Formula & Symmetry & System & Functional & Result \\
\hline
CdMgS₃SeZn₂ & Cm, monoclinic & - & PET-OMAD-S (machine-learned potential) & formation enthalpy -0.87 eV atom⁻¹ \\
Ga₂LiRbS₄ & I-4, tetragonal & under biaxial strain of +1% in the (100) plane & LDA & calculated bandgap energy 2.21 eV \\
BaSiSr & P4₂/mmc, tetragonal & - & HSE06 & calculated bandgap energy 0.24 eV \\
In₆NPSb₄ & Pmm2, orthorhombic & - & SOGGA & formation enthalpy 0.06 eV atom⁻¹ \\